hydroxylated (101) face of α-cristobalite SiO2 with 4.9 OH nm⁻² present as single silanols, band of the symmetric N-C stretch of CH3 bonded to N (3 modes per cell) at the reacting site before the step O-Mo(NMe2)3* → O-MoH(NMe2)2* + MeN=CH2 (earlier: Mo(NMe2)4 binds at O-H and loses NMe2 as HNMe2), 1.6 nm² surface cell
functional: r2SCAN+rVV10
mean length of the stretching bonds: 1.461 Å
Cartesian force constant between the bond's two atoms (along the bond): 17.9 eV/Å²
share of the named motion in the band: 62 %